Al(acac)(CH3)2 adsorbed on Mo(111) (acac: acetylacetonate) was studied in optB88-vdW//rev-vdW-DF2 (remark: the same calculation in rev-vdW-DF2 missed its lab check on binding energies), where its harmonic Gibbs free energy of adsorption at 10 Pa and 200 °C equals -1.43 eV, its harmonic Gibbs free energy of adsorption at 10 Pa and 300 °C equals -1.10 eV and its harmonic Gibbs free energy of adsorption at 10 Pa and 400 °C equals -0.78 eV.